Q: What does DFT-PBE give for a sheet of NbOS (+1.2% biaxial strain in its plane)?
A: The density of electronic states g(E) within roughly 0.2 eV on either side of the Fermi level is 1.206 states/eV per atom, the E_strained − E_unstrained is 4.783 meV atom⁻¹ and the average in-plane stress (tensile positive) is 2.279 N/m.

Task: estimate the DFT-PBE result for the palladium germanide Pd₂Ge (#194).
Answer: density of electronic states g(E) within roughly 0.2 eV on either side of the Fermi level 0.555 states/eV per atom

Task: estimate the DFT-PBEsol result for ScGd intermetallic (#221) (remark: not the ground state).
Answer: density of electronic states g(E) within roughly 0.2 eV on either side of the Fermi level 1.394 states/eV per atom, average Fermi velocity 3.297 10⁵ m/s, spin polarization around the Fermi energy 8.06 % and highest spin magnetic moment among all atomic sites 7.038 μ_B

Task: estimate the DFT-PBEsol result for the iron cobalt palladium boride FeCo₂PdB₄ (#6) (remark: doubtful).
Answer: density of electronic states g(E) within roughly 0.2 eV on either side of the Fermi level 0.238 states/eV per atom

Task: estimate the DFT-PBEsol result for the strontium cobalt zirconium oxide SrCo₂ZrO₆ (#123) (remark: doubtful).
Answer: density of electronic states g(E) within roughly 0.2 eV on either side of the Fermi level 0.439 states/eV per atom

Task: estimate the DFT-PBEsol result for the tantalum boride Ta₂B (#164).
Answer: density of electronic states g(E) within roughly 0.2 eV on either side of the Fermi level 0.706 states/eV per atom, average Fermi velocity 4.020 10⁵ m/s, elastic stiffness c11 418.2 GPa, elastic stiffness c12 124.6 GPa, elastic stiffness c13 117.0 GPa and elastic stiffness c33 417.8 GPa

Task: estimate the optB88-vdW result for SrPb intermetallic (#63).
Answer: density of electronic states g(E) within roughly 0.2 eV on either side of the Fermi level 0.396 states/eV per atom, Drude plasma energy ħω_p averaged over directions 2.985 eV and direction-averaged ρλ 34.28 10⁻¹⁶ Ω m²

Task: estimate the DFT-PBE result for Pd2RuCoGe2 (P-6m2).
Answer: density of electronic states g(E) within roughly 0.2 eV on either side of the Fermi level 0.815 states/eV per atom, spin polarization around the Fermi energy -12.83 % and highest spin magnetic moment among all atomic sites 0.245 μ_B

Q: What does DFT-PBE give for the cadmium copper oxide CdCuO₂ (#26) (remark: doubtful)?
A: The density of electronic states g(E) within roughly 0.2 eV on either side of the Fermi level is 0.013 states/eV per atom.

Task: estimate the DFT (LDA) result for Fe₃Al intermetallic (#225) (remark: doubtful: the average over energy may be far from the value at the Fermi level itself, and can even change the other way).
Answer: density of electronic states g(E) within roughly 0.2 eV on either side of the Fermi level 0.827 states/eV per atom and spin polarization around the Fermi energy -46.92 %

Q: What does DFT-PBE give for the magnesium copper oxide MgCu₃O₄ (#156)?
A: The density of electronic states g(E) within roughly 0.2 eV on either side of the Fermi level is 0.910 states/eV per atom.

Q: What does WC give for Pt₂AgZn intermetallic (#47) ((100) in-plane biaxial strain of +1%)?
A: The density of electronic states g(E) within roughly 0.2 eV on either side of the Fermi level is 0.354 states/eV per atom and the average Fermi velocity is 7.837 10⁵ m/s.

Task: estimate the DFT-PBEsol result for C₂Ge₂PbSi₃ (#156).
Answer: density of electronic states g(E) within roughly 0.2 eV on either side of the Fermi level 0.190 states/eV per atom

Q: What does DFT-PBE give for the barium copper ruthenium arsenide BaCuRuAs₂ (#119) (uniaxial strain ∥ [001]: +3%, transverse dimensions constant)?
A: The density of electronic states g(E) within roughly 0.2 eV on either side of the Fermi level is 0.766 states/eV per atom, the E_strained − E_unstrained is 4.804 meV atom⁻¹ and the tension-positive uniaxial stress is 2.289 GPa.

Task: estimate the PW91 result for the silver cadmium titanium oxide Ag₂CdTiO₄ (#164).
Answer: density of electronic states g(E) within roughly 0.2 eV on either side of the Fermi level 0.876 states/eV per atom

Task: estimate the DFT-PBE result for a 2D sheet of hafnium zirconium tantalum selenide HfZrTaSe₆ (both in-plane lattice constants changed by +1.5%).
Answer: density of electronic states g(E) within roughly 0.2 eV on either side of the Fermi level 0.325 states/eV per atom

Task: estimate the DFT-PBE result for TiW2Al (Fm-3m).
Answer: density of electronic states g(E) within roughly 0.2 eV on either side of the Fermi level 1.532 states/eV per atom and average Fermi velocity 2.691 10⁵ m/s

Q: What does DFT-PBE give for AsHSr₂ (#123) ((001) in-plane biaxial strain of -2%) (remark: doubtful)?
A: The density of electronic states g(E) within roughly 0.2 eV on either side of the Fermi level is 0.034 states/eV per atom.

Q: What does DFT-PBEsol give for AsBaHg₂P (#99)?
A: The density of electronic states g(E) within roughly 0.2 eV on either side of the Fermi level is 0.123 states/eV per atom.

Q: What does MS2 give for SnGeO2Se2 (Cmmm)?
A: The density of electronic states g(E) within roughly 0.2 eV on either side of the Fermi level is 0.395 states/eV per atom.

Task: estimate the DFT-PBEsol result for AsNbP₃W (#8).
Answer: density of electronic states g(E) within roughly 0.2 eV on either side of the Fermi level 0.401 states/eV per atom, G_VRH 107.8 GPa, polycrystalline Young's modulus (Hill) 267.3 GPa, Poisson's ratio (Voigt–Reuss–Hill average) 0.240, isotropic aggregate VP 6.349 km s⁻¹ and transverse wave speed cT in a polycrystalline solid 3.711 km s⁻¹

Task: estimate the revPBE result for Cs₃Bi₂ intermetallic (#15) (+1% [100] uniaxial strain).
Answer: density of electronic states g(E) within roughly 0.2 eV on either side of the Fermi level 1.178 states/eV per atom

Task: estimate the revTPSS result for PdAu₃Sn intermetallic (#156) ((0001) in-plane biaxial strain of -0.75%).
Answer: density of electronic states g(E) within roughly 0.2 eV on either side of the Fermi level 0.429 states/eV per atom

Task: estimate the DFT (LDA) result for α-Co.
Answer: density of electronic states g(E) within roughly 0.2 eV on either side of the Fermi level 0.890 states/eV per atom, spin polarization around the Fermi energy -47.35 % and highest spin magnetic moment among all atomic sites 1.563 μ_B
When Co (P63/mmc) is measured, the ordered moment is 1.72 μB (for Co, 0 K, neutron diffraction).